Compound  Space group  Case  Functional  Theoretical band-gap energy [eV]
Y3HfN4  Cmmm, No. 65  -  HSE06  0.00
AgCuInGaSe4  I-4, No. 82  +1% isotropic strain within the (100) plane  HSE06  1.06
VIn2AlO6  R3, No. 146  -  PBEsol  0.00
Mg6Rh8ZnCd  Cmmm, No. 65  same cell size and shape as Mg6Pt8ZnCd  r2SCAN  0.00
alpha-Mg2P2O7  -  -  r²SCAN+D3(BJ)-ATM  6.12
Zn4TeSSe2  Pm  Pm order with 46% unlike pairs  HSE06  1.84
MnFe2Co4Pt2  P3m1  -2% biaxial strain in the (0001) plane  PBEsol+DMFT  0.00
Na2SiSe3  Cmc21  +0.5% biaxial strain in the (001) plane  M08-HX  5.06
GeH2ClI  Pna2_1, No. 33  at 6 gigapascals  r²SCAN0  5.09
TaV2S4Se2  P3m1, No. 156  -  r²SCAN-L  0.00
B3P2As  P3m1, No. 156  -  GW (G₀W₀@r²SCAN)  1.87
Hg3Zn4Te7  R3m, No. 160  -4.5% isotropic strain within the (0001) plane  HSE06  0.52